Computed values

crystal & space group & case & functional & remark & result & lab value \\
\hline
alpha-Ga$_{2}$O$_{3}$ & No. 167 & - & GGA-PBEsol & - & calculated width of the largest electronic gap close to E$_{F}$ 3.001 eV; calculated electronic gap between occupied and empty levels 3.001 eV & band gap 5.1 eV (α, corundum) \\
CdO & Fm-3m & (110) surface, 5.1 Å film & GGA-PBE & - & surface energy per unit area 1.22 J m⁻² & CdO (Fm-3m): mean surface energy 0.5 J/m² (rough surface enthalpy from heat of dissolution of powder, heat of solution calorimetry) \\
intermetallic RuPt$_{4}$ & No. 139 & neutral vacancy on the Pt sublattice (next to 8 Pt and 4 Ru), 25-atom simulation cell & PW91 & - & density of states within about 0.4 eV of the Fermi energy 1.268 states/eV per atom & - \\
CdZnGa4O8 & C2/m & - & GGA-PBE & - & E$_{form}$ -1.60 eV per atom & - \\
Ga$_{6}$P$_{5}$As(100) & No. 5 & t$_{film}$ = 5.9 Å & HSE06@PBE & - & electron affinity 4.69 eV & - \\
intermetallic TiTaAl$_{4}$(010) & No. 38 & t$_{film}$ = 7.9 Å & optB88-vdW & - & calculated energy band gap 0.00 eV & - \\
CaMnO$_{3}$ (calcium manganese oxide) & No. 62 & (100) face, t$_{film}$ = 10.7 Å & LDA & not the ground state; doubtful: it includes the strain energy of another functional's geometry & surface energy per unit area 1.39 J m⁻² & - \\
ordered Mg$_{0.75}$Zn$_{0.25}$O(110) & No. 123 & t$_{film}$ = 10.7 Å & HSE06 & - & electron affinity 2.05 eV & - \\